TiSi2C3 [P3m1] by rVV10 -> E_form 0.37 eV atom⁻¹
Sr2ZrTiO6 [Fm-3m] by revPBE -> calculated band-gap energy 2.47 eV